Simulation summary

compound; symmetry; system; theory; isotropic ¹³C hyperfine coupling constant [MHz]; dipolar part of the ¹³C hyperfine interaction, (A∥ − A_iso)/2 [MHz]; Voronoi spin population of the atom [electrons]; local s-channel spin population (PAW-sphere projection) [electrons]; atomic p spin population ρp (PAW sphere) [electrons]
4H-silicon carbide; P6₃mc; Si-site Os (Os_Si), 4H polytype, charge -1, spin 1/2, on the hexagonal site of Si, about Cs symmetry, nucleus: C with 3 Si at 1.85 to 1.88 Å and 1 Os at 2.00 Å, 2.0 Å from the atom with the most spin, mean of 2 alike; DFT-HSE06; -9.34; 2.85; 0.037; -0.001; 0.004